PBEsol predicts that YSc₂InN (space group P4/mmm) (ε_biax = +3% in the (100) plane, all other strains zero) has a computed band-gap energy of 0.00 eV. PBEsol predicts that Sn₅GePb₄ (space group Cm) has a formation enthalpy of 0.18 eV atom⁻¹. HSE06+D3(BJ) predicts that C7H6N4S (space group P-1) has a computed band-gap energy of 2.89 eV. PET-OMat-S (machine-learned potential) predicts that MnFe₁₁Ag₄Pd₂Ni₂ (space group I4mm) has a formation enthalpy of 0.17 eV atom⁻¹. r²SCAN+rVV10 gives Mo₃Se₄Te₂ (space group Cm) (4.5 GPa) a computed band-gap energy of 0.00 eV. PBEsol predicts that RuCoCuAl (space group P4mm) has a bulk modulus K of 203 GPa. r²SCAN predicts that Pb₄Fe₃O₈I (space group P4/mmm) (3 GPa) has a lattice constant a of 3.914 angstrom, a lattice constant c of 15.90 angstrom, a density ρ of 8.528 g cm⁻³, a ⟨d_NN⟩ of 2.185 angstrom and an average I-site bond length (22 nearest neighbors) of 3.829 angstrom. BEEF-vdW predicts that PtAgRu₆ (space group P4/mmm) (fixed PtAgCu₆ cell) has a computed band-gap energy of 0.00 eV.